DFT results

1. Au6CdZrSe3S3 (space group R3): GGA-PBE (remark: doubtful: it includes the strain energy of another functional's geometry) ΔE_mix vs. R3 Au6CdZrSe6 and R3 Au6CdZrS6 21.05 meV per atom